DFT results

monoclinic CaCo3CuO12Sr3 in Pm, No. 6 was studied in DFT-HSE06, where its max. abs. magnetic moment per Co atom (within atomic spheres) equals 2.57 μB, its max. abs. magnetic moment per Cu atom (within atomic spheres) equals 0.57 μB and its max. abs. magnetic moment per O atom (within atomic spheres) equals 0.17 μB.

Within DFT-HSE06, monoclinic Cl5FeSrTl in C2/c, No. 15 is found to have a max. abs. magnetic moment per Fe atom (within atomic spheres) of 3.52 μB.

Within DFT-HSE06, K2CuFe(CN)6 in C2/m is found to have a max. abs. magnetic moment per Cu atom (within atomic spheres) of 0.77 μB.

cubic F6MoV in Fm-3m, No. 225 was studied in DFT-HSE06, where its max. abs. magnetic moment per Mo atom (within atomic spheres) equals 1.74 μB and its max. abs. magnetic moment per V atom (within atomic spheres) equals 1.53 μB.

monoclinic AgO8S2Zn in C2/m, No. 12 was studied in DFT-HSE06, where its max. abs. magnetic moment per Ag atom (within atomic spheres) equals 0.55 μB.

C6H10Cl4CuN8 in P21/c was studied in DFT-HSE06, where its max. abs. magnetic moment per Cu atom (within atomic spheres) equals 0.69 μB.

hexagonal Ag2AuS6V3 in P-62m, No. 189 was studied in DFT-HSE06, where its max. abs. magnetic moment per V atom (within atomic spheres) equals 1.26 μB.

monoclinic brownmillerite Ca2Co2O5 in P2/c, No. 13 was studied in DFT-HSE06, where its max. abs. magnetic moment per Co atom (within atomic spheres) equals 3.00 μB and its max. abs. magnetic moment per O atom (within atomic spheres) equals 0.17 μB.

Cs2TlVOF5 in I4mm was studied in DFT-HSE06, where its max. abs. magnetic moment per V atom (within atomic spheres) equals 0.74 μB.

tetragonal As2Ba4P in I-42d, No. 122 was studied in DFT-HSE06, where its max. abs. magnetic moment per As atom (within atomic spheres) equals 0.25 μB and its max. abs. magnetic moment per P atom (within atomic spheres) equals 0.17 μB.

Within DFT-HSE06, trigonal Fe2O9Sr3Y in P-3m1, No. 164 is found to have a max. abs. magnetic moment per Fe atom (within atomic spheres) of 3.18 μB.

Within DFT-HSE06, Ce2HCl3 in C2/m is found to have a max. abs. magnetic moment per Ce atom (within atomic spheres) of 1.09 μB.